Computed values

HISS run on NiIr (I41/amd) (remark: without LO-TO splitting) finished: maximum zone-center phonon frequency (no LO-TO splitting) = 273 cm^-1
GGA-PBEsol run on AgFe2S4 (Fd-3m) (remark: not the ground state) finished: E_form = -0.37 eV atom⁻¹
GGA-PBEsol run on PdTa5 (C2/m) finished: DOS near E_F (about ±0.2 eV) = 0.753 states/eV per atom
HSE run on ordered In0.8Al0.2P0.8Sb0.2 (Imm2), under biaxial strain of -3% in the (001) plane finished: calculated band-gap energy = 0.83 eV